With r2SCAN, we obtain for O vacancy with added F near the amorphous SiO2/amorphous InGaZnO4 interface (model 2) (3.2 Å into the a-InGaZnO4 from interface 1) (remark: one site in one model; includes a wider rearrangement of the stack; not checked against measurements) an energy to release F to an interstitial site 7.0 Å into amorphous InGaZnO4, Fermi level at the CBM of amorphous InGaZnO4 of 3.11 eV.